{"formula": "stannite Cu₂CdSiTe₄", "sg": "I4̄2m", "case": "-4.5% equibiaxial strain in (100)", "xc": "GGA-PBEsol", "calculated smallest direct gap [eV]": 0.277}
{"formula": "tetragonal Rb₂GeClBr₅", "sg": "I4mm", "xc": "CAM-B3LYP", "calculated smallest direct gap [eV]": 4.830}